Simulation summary

crystal & space group & system & method & work function φ [eV] \\
\hline
Bi4Y5S (001) surface & I4/m, tetragonal & 9.2 Å thick film & r2SCAN+SOC & 3.39 \\
MnN (110) surface & I4/m, tetragonal & 5.3 Å thick film & HSE06 & 5.45 \\
CrCoAs2 (100) surface & Pmn2_1, orthorhombic & 3.5 Å thick film & PBEsol & 4.99 \\
Bi3AsSe2 (010) surface & C2/c, monoclinic & 13.8 Å thick film & r²SCAN & 3.47 \\